First-principles data

According to LDA, Ti4Te5S3 [Cm] (remark: doubtful: it includes the strain energy of another functional's geometry) has a formation energy of -0.98 eV per atom. According to HSE06, La4Sn3 [R-3] has a formation energy of -0.89 eV per atom. At the PET-OMat-S (machine-learned potential) level, Sc4Fe3Pd [Cmmm] (remark: doubtful: it relaxed to a cell whose proportions differ from the given one's by over 8%) shows a formation energy of -0.27 eV per atom. When ZrSiO4 (phase not stated) is measured, the formation enthalpy is -3.5125 eV/atom (298 K). At the PBEsol level, zirconium(IV) silicate (ZrSiO4) [Pmmm] shows a formation energy of -2.85 eV per atom. According to OFR2, CuGeSiP3 [Cm] (remark: doubtful: it includes the strain energy of another functional's geometry) has a formation energy of -0.12 eV per atom. At the HSE06 level, SbGaO3 [Pm-3m] shows a formation energy of -1.12 eV per atom. At the r²SCAN level, AgIn3Sb2Se2 [P-4m2] shows a formation energy of -0.35 eV per atom. According to PBEsol, ScMnPt2 [P4/mmm] has a formation energy of -0.81 eV per atom. According to TM, Fe6GaGe [P4/mmm] has a formation energy of -0.21 eV per atom. According to r2SCAN+D3(BJ)-ATM, C8H18N2S4 [C2/m] has a formation energy of -0.16 eV per atom. At the PBEsol+D3(BJ) level, PbCd3SeTe3 [Pmm2] (remark: doubtful: it includes the strain energy of another functional's geometry) shows a formation energy of -0.20 eV per atom. At the MACE-MPA-0 (machine-learned potential) level, In4GaAs3P2 [Imm2] shows a formation energy of -0.02 eV per atom.